Simulation summary

Ti2Sn (space group #194), (0001) plane strained biaxially by -1.5%; PBEsol; density of states within about 0.2 eV of the Fermi energy 0.589 states/eV per atom; total energy per atom referenced to zero strain 8.213 meV per atom; average in-plane stress (σxx + σyy)/2 (tensile > 0) -5.180 GPa
Ba2GeSe4 (space group #40); PBEsol; modulus of rigidity (Hill average) 12.57 GPa; Hill Young's modulus EH 32.84 GPa; polycrystalline Poisson's ratio ν (Hill average) 0.306; longitudinal sound speed in the polycrystalline material 2.993 km/s; aggregate shear-wave velocity VS 1.583 km/s
ordered In0.75Al0.25P0.75As0.25 (space group #25), in the unit cell of Ga3AlP3As; HSE06; theoretical Eg^dir 1.992 eV
Cu2CdGeSeTe3 (space group #8), (001) plane strained biaxially by +1.5%; MACE-MPA-0 (machine-learned potential); total energy per atom referenced to zero strain 1.986 meV per atom; average in-plane stress (σxx + σyy)/2 (tensile > 0) 0.747 GPa
SnSi2P3 (space group #1); PBEsol; theoretical VBM–CBM gap 0.23 eV
ordered Ba0.5Sr0.5Ru2GeAs0.5P0.5 (space group #38); SCAN+rVV10; theoretical VBM–CBM gap 0.00 eV
FrKBr2 (space group #166); HSE06; theoretical VBM–CBM gap 5.07 eV
Cu3NCl2I (space group #6); LDA; mean atomic volume 18.8 A^3/atom
BaAgZnAs2 (space group #119), in the unit cell of BaCuZnAs2; r2SCAN; phonon contribution to the basal-plane electrical resistivity at 300 K 47.60 μΩ-cm; phonon-limited electrical resistivity ρc at 300 K 60.55 μΩ-cm; total EPC strength λ 0.629; electronic mean free path at T = 300 K 4.076 nm
HfFe4Pd (space group #216), sheared by +6.75% between the [110] and [001] axes; HSE06; total magnetic moment per atom 1.75 μ_B/atom
Cs5HBr4 (space group #87); optPBE-vdW; mean atomic volume 46.3 A^3/atom
HfAu2Mg (space group #123); PBEsol; density of states within about 0.2 eV of the Fermi energy 0.703 states/eV per atom; average band velocity magnitude at EF 5.238 10⁵ m/s; isotropically averaged Drude plasma energy 6.341 eV; ωp (basal plane) 6.616 eV; intraband plasma energy for polarisation parallel to the c axis 5.752 eV; ⟨ρλ⟩ (orientational average) 8.556 10⁻¹⁶ Ω m²
YNi3Ag2 (space group #191); PBEsol; mean atomic volume 15.5 A^3/atom
YWN3 (space group #161), ε_[11-20] = -3%, uniaxial; HSE06; theoretical VBM–CBM gap 2.24 eV
ZrHgSe2 (space group #166); r2SCAN; orientationally averaged effective hole mass (harmonic average) 0.309 m0
InB5P3Sb3 (space group #156); PBEsol; formation enthalpy 0.10 eV per atom
BaRh2Sn (space group #166); PBEsol; mean atomic volume 24.6 A^3/atom
La6MoO12 (space group #148), (10-10) plane strained biaxially by +1.5%; r2SCAN; lattice constant c 10.09 angstrom; mass per unit volume 6.029 g/cm3; average nearest-neighbor distance ⟨dNN⟩ 2.195 angstrom; d_min(La–first shell) 2.320 angstrom; maximum distance from La to its first-shell neighbors 2.852 angstrom; perpendicular strain ε⊥ along the (10-10) normal -1.379 %
HfPtSi (space group #44); WC; density of states within about 0.2 eV of the Fermi energy 0.521 states/eV per atom
BaTaNbF6 (space group P312); HSE06; mean atomic volume 15.0 A^3/atom
CZTS (Cu2ZnSnS4) (space group #111), (001) plane strained biaxially by -2.4%; rVV10; theoretical VBM–CBM gap 0.00 eV
ScLaSi2 (space group #38); PET-OMat-S (machine-learned potential); bulk modulus B 75 GPa
In4PSb3 (space group R3m), -4.5% biaxial strain in the (0001) plane; OFR2; density of states within about 0.2 eV of the Fermi energy 0.043 states/eV per atom
Na2Li2SnO4 (space group #12); PBEsol; low-frequency dielectric constant 7.7